When a neutral oxygen vacancy (site 1 of 2) in rhombohedral LaYO₃ (lanthanum yttrium oxide) (R32, no. 155) (40-atom simulation cell, with respect to the elemental phases) is calculated with SevenNet-l3i5 (machine-learned potential), the formation energy is 6.6 eV.
When a neutral Pb vacancy in PbF2 (R-3m) (under -3% of biaxial strain in the (111) plane, 24-atom cell, Pb-rich) is calculated with PET-OMat-S (machine-learned potential), the formation energy is 5.2 eV.
When a neutral interstitial hydrogen atom in cubic Si₃As₄ (P4̄3m, no. 215) (28-atom simulation cell, Si-rich chemical potentials) is calculated with LDA, the formation energy is 1.1 eV.
When a neutral O vacancy (site 1 of 3) in TiSi3O8 (Cmmm) (24-atom cell, from the pure elements) is calculated with GGA-PBE (remark: doubtful: it includes the strain energy of another functional's geometry), the formation energy is 5.3 eV.
When a neutral zinc self-interstitial in rhombohedral MgZnSe₂ (magnesium zinc selenide) (R3m, no. 160) (28-atom simulation cell, with respect to the elemental phases) is calculated with AM05 (remark: doubtful: it includes the strain energy of another functional's geometry), the formation energy is 2.5 eV.
When a neutral cadmium-on-zinc antisite defect (site 3 of 4) in monoclinic CdZn₄S₄Se (Cm, no. 8) (30-atom simulation cell, with respect to the elemental phases) is calculated with LDA (remark: doubtful: it includes the strain energy of another functional's geometry), the formation energy is 0.0 eV.
We ran MACE-MPA-0 (machine-learned potential) on a neutral nitrogen vacancy (site 1 of 2) in delta3-MoN (32-atom simulation cell, N-rich chemical potentials) and found that its formation energy is 1.3 eV.
When a neutral aluminum vacancy (next to 6 Al, 2 Cu and 4 Mo) in tetragonal Mo-Cu-Al compound Mo₂CuAl₅ (P4/mmm, no. 123) (32-atom simulation cell, with respect to the elemental phases) is calculated with GGA-PBEsol, the formation energy is 3.1 eV.
When a neutral platinum vacancy in trigonal Pt-Cu-Al compound PtCuAl₃ (P3m1, no. 156) (30-atom simulation cell, with respect to the elemental phases) is calculated with RPBE (remark: doubtful: it includes the strain energy of another functional's geometry), the formation energy is 3.0 eV.
We ran r²SCAN on a neutral zirconium vacancy in cubic ZrP (32-atom simulation cell, P-rich chemical potentials) (remark: doubtful) and found that its formation energy is 0.0 eV.
We ran LDA on a neutral cesium vacancy in double perovskite Cs₂NaYF₆ (30-atom simulation cell, with respect to the elemental phases) (remark: doubtful: it includes the strain energy of another functional's geometry) and found that its formation energy is 7.5 eV.
We ran SevenNet-l3i5+D3(BJ) (machine-learned potential) on a neutral Se vacancy (site 3 of 3) in W2SSe3 (Pmn21) (24-atom cell, from the pure elements) and found that its formation energy is 2.6 eV.